Computed values

formula, system, functional, remark, result
"NH2/NH-terminated amorphous Si3N4 (4.3 NH2/nm², 4.3 NH/nm²)", "reaction N-H* + Mo(NtBu)2(NMe2)2 → N-Mo(NtBu)2(NMe2)* + HNMe2 (Mo(NtBu)2(NMe2)2 = bis(tert-butylimido)bis(dimethylamido)molybdenum) at a full inhibitor layer of acetic acid (bound by AcOH + NH2* → C2H3O2* + NH3; 4.3 per nm²), 1.16 nm² cell", rev-vdW-DF2//r²SCAN+rVV10, not checked against measurements; an unconfirmed saddle; its edge-sharing tetrahedra may be unusually reactive; one patch of a glass that a learned potential made; the slab has a lower form, "saddle-point energy relative to the isolated reactants 1.54 eV; E_TS(inhibited) − E_TS(uninhibited), each at its best site 1.76 eV"
clean Ru(0001), "reaction Ru(EtCp)2 → C14H17Ru* + H* (by C-H scission; Ru(EtCp)2 = bis(ethylcyclopentadienyl)ruthenium) at a full inhibitor layer of methoxytrimethylsilane (bound by SiMe3(OMe) → SiC4H11O* + ½ H2; 2.5 per nm²), less one molecule per cell,, 1.57 nm² cell", optB88-vdW//r²SCAN+rVV10, not checked against measurements; a higher saddle may lie on the way, "saddle-point energy relative to the isolated reactants 0.06 eV; ΔE‡ (from the adsorbed state) 1.13 eV; E_TS(inhibited) − E_TS(uninhibited), each at its best site 1.73 eV"
(101)-oriented alpha-cristobalite SiO2 with a silanol number of 4.9 OH/nm2 (all single silanols), "reaction O-AlMe2* + OH → O-AlMe(OH)* + Me (ligand's substitution by a radical; following O-H* + AlMe3 → O-AlMe2* + CH4; the grafted Al is bonded to one O and one OH of the surface), 1.63 nm² cell", HSE06-D3(BJ)//r²SCAN+rVV10 with a CCSD(T) cluster correction, not checked against measurements, ΔE_TS (vs. separated reactants) -1.99 eV; reverse barrier (from an intermediate) 0.51 eV; overall ΔE‡ including the desorption step (greatest rise from any state to any that follows it) 0.20 eV
a-Al2O3 (7.2 OH/nm²), "reaction O-H* + Ru(tmm)(CO)3 → O-Ru(CO)3(tmm·H)* (Ru(tmm)(CO)3 = tricarbonyl(trimethylenemethane)ruthenium) at a full inhibitor layer of ethanol (bound by EtOH + OH* → C2H5O* + H2O; 5.4 per nm²), 1.11 nm² cell", ωB97M-V//r²SCAN+rVV10, "not checked against measurements; from a constrained structure, not a true saddle; one patch of a glass that a learned potential made; the slab has a lower form", "saddle-point energy relative to the isolated reactants 4.12 eV; ΔE‡ (from the adsorbed state) 4.78 eV; E_TS(inhibited) − E_TS(uninhibited), each at its best site 3.48 eV"